HSE06 hybrid DFT run on SrCa2TeO6 in R-3, no. 148 (remark: doubtful) finished: directional harmonic mean hole mass ⟨1/mh*⟩⁻¹ = 2.711 m0
BEEF-vdW run on Mg6NiPtPd4 in I4/mmm, no. 139 finished: volume per atom = 16 Å³ per atom
r2SCAN+rVV10+SOC run on Mg3Zn5S5Te3 in P3m1, no. 156 finished: calculated band gap = 0.6 eV
r2SCAN meta-GGA run on Ca2Pt3Zn in R-3m, no. 166 finished: bulk resistivity at room temperature = 15 μΩ cm
MACE-MPA-0 (machine-learned potential) run on Sc2SSe2 in Immm finished: lowest optical phonon frequency at Γ (imaginary shown as negative) = 90.56 1/cm
r2SCAN meta-GGA run on Eu2Ag2Al in Immm, no. 71 finished: formation enthalpy = -0.3 eV/atom
HSE06 hybrid DFT run on Ta2SiB in P6_3/mmc, no. 194 finished: lowest optical phonon frequency at Γ (imaginary shown as negative) = 86.89 1/cm
HSE06 hybrid DFT run on Sn3Si5 in I-42m, no. 121 finished: calculated band gap = 1.0 eV